According to GGA-PBEsol, AlInN4Sc2 (space group R3m, No. 160) has a hole mass (harmonic mean over directions) of 0.615 m_e, a shear modulus (Hill average) of 135.3 GPa, a Young's modulus (Hill average) of 334.9 GPa, an elastic constant C11 of 412.2 GPa and an elastic constant C12 of 127.7 GPa.